Simulation summary

[HSE06] O vacancy near the o-HfO₂(100)/a-SiO₂ interface, distance to interface 2 = 4.6 Å, in a-SiO₂, Si coordination number 2 (remark: one site in one model; a metastable level; not converged with the cell's size; this method missed its lab check): transition level above valence band of orthorhombic HfO2 (+2/+1) = 3.65 eV, transition level below conduction band of orthorhombic HfO2 (+2/+1) = 2.38 eV, transition level above valence band of amorphous SiO2 (+2/+1) = 4.14 eV, transition level below conduction band of amorphous SiO2 (+2/+1) = 3.33 eV